Calculated properties

Q: What does PBEsol on rescaled r2SCAN geometries give for cleavage fracture on (001) planes in Bi$_{2}$O$_{2}$Se in I4/mmm (anti-ThCr2Si2-type structure, cut between atomic planes 1.81 Å apart, with Se outermost on one side and Bi on the other) (remark: not checked against measurements; may depend on the slab's thickness)?
A: The rigid W$_{sep}$ (both faces together, unrelaxed) is 3.05 J m⁻².

Task: estimate the r2SCAN+rVV10 on r2SCAN geometries result for cleavage fracture on (110) planes in TaN in Fm-3m (separated between two adjacent mixed Ta–N layers, originally 1.55 Å apart) (remark: not checked against measurements; in r2SCAN the structure is unstable, or nearly so, even before it's strained; r2SCAN probably overstates the clean faces' magnetism; the slab has begun to turn into another phase).
Answer: rigid W$_{sep}$ (both faces together, unrelaxed) 5.66 J m⁻²

Q: What does PBEsol on rescaled r2SCAN geometries give for cleavage fracture on (01-12) planes in SiO$_{2}$ in P3$_{1}$21 (α-quartz structure, cleaved between atomic planes 0.23 Å apart, O-terminated on one side and Si-terminated on the other) (remark: not checked against measurements; a lower magnetic state may have been missed; may depend on the slab's thickness; the indices depend on the axes' setting, which may be turned 180° about c from the usual one)?
A: The rigid W$_{sep}$ (both faces together, unrelaxed) is 6.62 J m⁻².